bare monoclinic-phase HfO2 (-111) substrate, surface Hf atom (bonded to 6 O, and to N of the adsorbate; 0.9 Å below the adsorbate-free surface's top heavy atom; one of 3 alike) beside the adsorbed product of the step Sn(NMe2)4 → Sn(NMe2)3* + NMe2*, at a coverage of 0.76/nm² / r2SCAN on r2SCAN+rVV10 geometries (remark: the product may have lower forms) / ground-state Bader charge of Hf: 2.63 e / q_Bader(Hf) with the core hole (hole charge included): 2.75 e / spread of initial-state Hf 4f7/2 binding-energy shifts over like sites (maximum minus minimum): 0.36 eV
Mo1 Si2 [I4/mmm, #139], Hf-on-Si substitution / r2SCAN / Hf Bader charge: 1.43 e / local magnetic moment on Hf: 0 μ_B / V_rel: 11.2 Å^3 / d_min(Hf-Mo): 2.67 Å / d_min(Hf-Si): 2.68 Å